| crystal | symmetry | theory | result |
|---|---|---|---|
| FeBa2SbSe5 | Pnma, No. 62 | r2SCAN+rVV10 | gap slope with pressure -94.0 meV/GPa; computed gap slope with log volume 2.87 eV; computed least direct gap slope with log volume 2.13 eV; log moment slope with log volume 0.15; hydrostatic bulk modulus 30.5 GPa |
| CuMgS2O8 | P2_1/c, No. 14 | r2SCAN meta-GGA | gap slope with pressure 0.0 meV/GPa; computed gap slope with log volume 0.00 eV; computed least direct gap slope with log volume -0.36 eV; log moment slope with log volume -0.02; hydrostatic bulk modulus 57.7 GPa |
| SrFe(PO4)F2 | P21/c | r2SCAN+U | gap slope with pressure 9.5 meV/GPa; computed gap slope with log volume -0.86 eV; computed least direct gap slope with log volume -0.86 eV; log moment slope with log volume 0.03; hydrostatic bulk modulus 90.6 GPa |
| C20H44Li2N4 | P-1, No. 2 | r2SCAN+rVV10 | gap slope with pressure 216 meV/GPa; computed gap slope with log volume -2.44 eV; computed least direct gap slope with log volume -2.58 eV; hydrostatic bulk modulus 11.3 GPa |
| Fe5O8 | C2/m | r2SCAN+U | gap slope with pressure 17.5 meV/GPa; computed gap slope with log volume -2.46 eV; computed least direct gap slope with log volume -1.95 eV; log moment slope with log volume 0.15; hydrostatic bulk modulus 141 GPa |
| SnSr2S4 | Pnma, No. 62 | r2SCAN+rVV10 | gap slope with pressure 9.2 meV/GPa; computed gap slope with log volume -0.34 eV; computed least direct gap slope with log volume -0.34 eV; hydrostatic bulk modulus 36.9 GPa |
| IrCoMn2Ti2Si2 | P-4m2, No. 115 | r2SCAN meta-GGA | gap slope with pressure 0.4 meV/GPa; computed gap slope with log volume -0.10 eV; computed least direct gap slope with log volume -0.07 eV; hydrostatic bulk modulus 248 GPa |
| Pb2Te3 | C2/c, No. 15 | r2SCAN+rVV10 | gap slope with pressure -85.1 meV/GPa; computed gap slope with log volume 2.57 eV; computed least direct gap slope with log volume 2.01 eV; hydrostatic bulk modulus 30.2 GPa |